First-principles data

| Compound | Space group | Theory | Elastic constant C44 [GPa] | Highest zone-centre vibration of the computed cell [cm⁻¹] |
|---|---|---|---|---|
| calcium titanium manganese oxide (Ca2TiMnO6) | P4/mmm | SevenNet-l3i5+D3(BJ) (machine-learned potential) | 89.43 | 820.8 |